compound, space group, method, result
RbZnH₂Se₂O₆Cl, #13, DFT-r2SCAN, elastic constant C46 -1.1 GPa
CaRhBi2, P4/nmm, r2SCAN+rVV10, elastic constant C11 100 GPa; elastic constant C12 48.4 GPa; elastic constant C13 30.4 GPa; elastic constant C33 73.6 GPa; elastic constant C44 23.5 GPa; elastic constant C66 32.2 GPa
Ta₃O₂, #39, DFT-r2SCAN, elastic constant C11 394 GPa; elastic constant C12 119 GPa; elastic constant C13 125 GPa; elastic constant C22 381 GPa; elastic constant C23 100 GPa; elastic constant C33 366 GPa
Ag2Nb4O7(SeO3)4, P-1, DFT-r2SCAN, elastic constant C24 -2.8 GPa; elastic constant C25 -1.9 GPa; elastic constant C26 25.3 GPa; elastic constant C34 -22.6 GPa; elastic constant C35 -3.2 GPa; elastic constant C36 15.5 GPa